We ran r2SCAN meta-GGA on Sb incorporated on the Pd sublattice (Sb(Pd)) in cubic Pd-Al compound PdAl2 (Fm-3m) (1-in-16 replacement) and found that its lattice constant a is 5.938 Å, its mean distance from the doped site to its 8 nearest neighbours is 2.817 Å and its change in volume per atom is 1.821 %.
We ran LAK on a neutral vacancy on the W sublattice (V(W)) in cubic Hf-W-Zn compound HfWZn4 (F-43m) (24-atom supercell) (remark: doubtful: the average over energy may be far from the value at the Fermi level itself, and can even change the other way) and found that its density of states within about 0.4 eV of the Fermi level is 0.452 states/eV per atom.